DFT results

We ran r²SCAN+rVV10 on the (1 0 1) face of anti-Ruddlesden-Popper Ca₄Sb₂O [I4/mmm] (Ca-terminated, with Sb beneath, from the bulk band edges) and found that its E_vac − E_CBM is 2.02 eV.
We ran HSE06 hybrid DFT on the (1 1 1̄) face of Be₂Sn₂As₃P [C2] (As-terminated, with Be beneath, from the bulk band edges) and found that its E_vac − E_CBM is 3.89 eV.
When the (1 0 0) face of dittmarite-type KMgPO₄·H₂O (O-terminated, with H beneath, from the bulk band edges) is calculated with HSE06 hybrid DFT, the E_vac − E_CBM is 0.67 eV.
When the (100) surface of C2H6K3O8P [P-1] (ending in half a plane of O over H, from the bulk band edges) is calculated with HSE06 hybrid DFT, the E_vac − E_CBM is -0.06 eV.
When the (1 1 0) face of vacancy-ordered double perovskite Cs₂PtCl₆ (terminated by 2 Cl, with Cs₂PtCl₂ beneath, from the bulk band edges) is calculated with r²SCAN+rVV10, the E_vac − E_CBM is 5.15 eV.
When the (10-11) surface of Cu3VTeS3 [R3m] (ending in half a plane of Cu over Te, from the bulk band edges) is calculated with HSE06 hybrid DFT, the E_vac − E_CBM is 2.99 eV.
We ran HSE06 hybrid DFT on the (101̄1) face of Sr₃ZnTa₂O₉ [P3̄m1] (terminated by half a plane of ZnO₂, with SrO beneath, from the bulk band edges) and found that its E_vac − E_CBM is 1.68 eV.
We ran HSE06 hybrid DFT on the (101̄1) face of ScCrN₂ [R3̄m] (terminated by half a plane of Cr, with N beneath, from the bulk band edges) and found that its E_vac − E_CBM is 2.26 eV.
When the (311) surface of half-Heusler TaCoSn [F-43m] (ending in Sn over Ta, from the bulk band edges) is calculated with HSE06 hybrid DFT, the E_vac − E_CBM is 3.58 eV.
When the (001) surface of Ba4TeSe2S [Imma] (ending in Ba2TeSe over Ba2SeS, from the bulk band edges) is calculated with r²SCAN+rVV10, the E_vac − E_CBM is 2.76 eV.
When the (100) surface of Na3NbS4 [Fdd2] (ending in half a plane of S over S, S, NaS, Na, NaNb, NaNb, Na, NaS, S, S, S, 2 S, S, Na, Nb, Na4S2, Nb, Na, S, 2 S, S, S, S, NaS, Na, NaNb, NaNb, Na, NaS, S, S, S, 2 S and S, from the bulk band edges) is calculated with r2SCAN meta-GGA, the E_vac − E_CBM is 4.00 eV.
We ran r²SCAN+rVV10 on the (0 0 1) face of K₄OBr₂ [I4/mmm] (K-terminated, with Br beneath, from the bulk band edges) and found that its E_vac − E_CBM is 1.27 eV.
We ran r²SCAN+rVV10 on the (1 0 1̄) face of Ge₄Te₃Se [P2/c] (Ge₄Te₃Se-terminated, with Ge₄Te₃Se beneath, from the bulk band edges) and found that its E_vac − E_CBM is 3.84 eV.
When the (100) surface of Ru2Ge3 [P-4c2] (ending in Ge over Ge and 2 Ru, from the bulk band edges) is calculated with r2SCAN meta-GGA, the E_vac − E_CBM is 4.15 eV.
We ran r2SCAN meta-GGA on the (0001) face of CaTi₄(PO₄)₆ [R3̄] (Ti-terminated, with 3 O beneath, from the bulk band edges) and found that its E_vac − E_CBM is 5.58 eV.
When the (0 0 1) face of PdP₂ [C2/c] (terminated by half a plane of Pd, with P beneath, from the bulk band edges) is calculated with r2SCAN meta-GGA, the E_vac − E_CBM is 4.62 eV.
We ran r2SCAN meta-GGA on the (011̄2) face of K₂SrNb₆Cl₁₈ [R3̄] (K-terminated, with 2 Cl beneath, from the bulk band edges) and found that its E_vac − E_CBM is 3.62 eV.
We ran r²SCAN+rVV10 on the (0001) face of K₆Na₃AlSb₄ [P6₃/mmc] (terminated by half a plane of K, with Sb beneath, from the bulk band edges) and found that its E_vac − E_CBM is 1.53 eV.
We ran HSE06 hybrid DFT on the (100) surface of NaVSi2O6 [C2/c] (ending in half a plane of NaV over O, from the bulk band edges) and found that its E_vac − E_CBM is 1.03 eV.
We ran r²SCAN+U on the (101̄1) face of BaZnMnF₆ [P312] (F-terminated, with F and Mn beneath, from the bulk band edges) and found that its E_vac − E_CBM is 2.27 eV.
When the (213̄4) face of In₃AlO₆ [R3̄] (In₂O₃-terminated, with In₂Al₂O₆ beneath, from the bulk band edges) is calculated with r2SCAN meta-GGA, the E_vac − E_CBM is 4.01 eV.
We ran HSE06 hybrid DFT on the (1 0 1̄) face of Bi₂NiMnO₆ [P2₁/c] (terminated by half a plane of O, with half a plane of O, O, Bi₂NiMn, O, 2 O, 2 O and O beneath, from the bulk band edges) and found that its E_vac − E_CBM is 3.79 eV.
We ran r2SCAN meta-GGA on the (110) surface of Cu2InGaSe4 [I-4] (ending in Se over CuGa, from the bulk band edges) and found that its E_vac − E_CBM is 4.78 eV.
When the (1 1 1̄) face of LuBiO₃ [C2/c] (O-terminated, with BiO beneath, from the bulk band edges) is calculated with r2SCAN meta-GGA, the E_vac − E_CBM is 3.71 eV.